Task: estimate the r2SCAN result for Pd2Ni2GeSi3 (Pm, #6) (remark: doubtful: it includes the strain energy of another functional's geometry).
Answer: energy of mixing from Ni4GeSi3 and Pd4GeSi3 in the Pm structure 47.00 meV/atom